| Compound | Symmetry | Case | Theory | Remark | Result |
|---|---|---|---|---|---|
| BaBPO5 | P3221 | - | r²SCAN | - | rms displacement along one axis at 298 K (Ba) 0.085 Å; rms displacement along one axis at 298 K (B) 0.077 Å; rms displacement along one axis at 298 K (P) 0.074 Å; rms displacement along one axis at 298 K (O) 0.099 Å |
| tetragonal CaAu2F8 | P4/mcc | at 300 K | r²SCAN | - | lattice thermal conductivity within one 100 nm grain (a) 1.1 W/(m K); lattice thermal conductivity within one 100 nm grain (b) 1.1 W/(m K); lattice thermal conductivity within one 100 nm grain (c) 1.6 W/(m K) |
| LiYbBi | Pnma | - | r²SCAN + spin-orbit coupling | The undoped crystal's own electrons and holes change the coefficient by 10 μV/K or more up to 10²¹ per cm³ at 300 K, up to 10²¹ at 600 K and up to 10²¹ at 900 K, and the second set's often at heavier doping and lower temperature too. Those values, of which some even have their sign reversed, hang on the overlap, and on giving electrons and holes the same relaxation time. r2SCAN can close a real gap; The holes are so heavy that they may hop rather than move in bands, which the calculation assumes | undoped Seebeck coefficient (c, 300 K) -65 μV/K; undoped Seebeck coefficient (c, 600 K) -71 μV/K; undoped Seebeck coefficient (c, 900 K) -69 μV/K |
| Li3SbS3 | Pna21 | - | r²SCAN | - | static permittivity 12 |
| BaLaCuTe2Se | Cmcm | - | r²SCAN + spin-orbit coupling | The undoped crystal's own electrons and holes change the coefficient by 10 μV/K or more up to 10¹⁸ per cm³ at 900 K, and the second set's often at heavier doping and lower temperature too. Those values hang on the gap, and on giving electrons and holes the same relaxation time. r2SCAN usually makes a gap too narrow. HSE06 gives these bands a gap of 1.22 eV | undoped conductivity over relaxation time (a, 600 K) 0.00075 ×10¹⁸ per Ω m s; undoped conductivity over relaxation time (a, 900 K) 0.028 ×10¹⁸ per Ω m s; undoped conductivity over relaxation time (b, 600 K) 0.00046 ×10¹⁸ per Ω m s; undoped conductivity over relaxation time (b, 900 K) 0.017 ×10¹⁸ per Ω m s; undoped conductivity over relaxation time (c, 600 K) 0.00026 ×10¹⁸ per Ω m s; undoped conductivity over relaxation time (c, 900 K) 0.0098 ×10¹⁸ per Ω m s |
| AgSnF6 | P-1 | - | r²SCAN | without LO-TO splitting | top optical phonon 600 cm⁻¹ |
| tetragonal ZrCuSiP | P4/nmm | holes | r²SCAN + spin-orbit coupling | The undoped crystal's own electrons and holes change the coefficient by 10 μV/K or more up to 10²¹ per cm³ at 300 K, up to 10²¹ at 600 K and up to 10²¹ at 900 K, and the second set's often at heavier doping and lower temperature too. Those values, of which some even have their sign reversed, hang on the overlap, and on giving electrons and holes the same relaxation time. r2SCAN can close a real gap. HSE06 gives these bands no gap | Seebeck coefficient at 600 K (doping 1e+18 per cm³) -14 μV/K; Seebeck coefficient at 600 K (doping 1e+19 per cm³) -14 μV/K; Seebeck coefficient at 600 K (doping 1e+20 per cm³) -14 μV/K; Seebeck coefficient at 600 K (doping 1e+21 per cm³) -14 μV/K |
| orthorhombic Ba6Mg7F26 | Immm | - | r²SCAN | - | highest mode slope 5.2 cm-1/GPa; highest mode Gruneisen parameter 0.68; least Gruneisen parameter of modes from 50 cm-1 0.51; bulk modulus 72 GPa |